ZnGaSbTe [P3m1] (start: r²SCAN) was studied in GW (G₀W₀@r²SCAN), where its computed band gap equals 0.91 eV. Within PBEsol+U, Li5V3O8 [C2/c] is found to have an electronic permittivity of 6.44, a lowest optical vibration at Γ of 120 cm⁻¹ and a highest vibration at Γ, with the longitudinal shift of 712 cm⁻¹. cubic BaThAs$_2$ [No. 227] was studied in r²SCAN+rVV10, where its shear modulus equals 39 GPa and its Young's modulus equals 97.3 GPa. monoclinic KLuHf$_2$O$_6$ [No. 12] was studied in r²SCAN+rVV10, where its volume equals 16.0 Å³ per atom. Within r²SCAN+U, rhombohedral Al$_3$MoO$_6$ [No. 155] is found to have a largest atomic moment of 1.58 μB, a magnetisation of 0.00 T and a lead of parallel spins over the best other order of -869 meV per magnetic atom. Within r²SCAN+U, cubic Mn$_7$O$_8$ [No. 225] is found to have a largest atomic moment of 4.24 μB, a magnetisation of 0.21 T and a lead of parallel spins over the best other order of -53 meV per magnetic atom. monoclinic ordered K$_{0.6}$Na$_{0.4}$MnO$_2$ [No. 12] was studied in r²SCAN+U+rVV10, where its largest atomic moment equals 3.33 μB, its magnetisation equals 0.00 T and its lead of parallel spins over the best other order equals -46 meV per magnetic atom. Within r2SCAN, cubic U$_4$Co$_7$Si$_6$ [No. 229] (without spin polarization) is found to have an energy of formation of -0.24 eV per atom.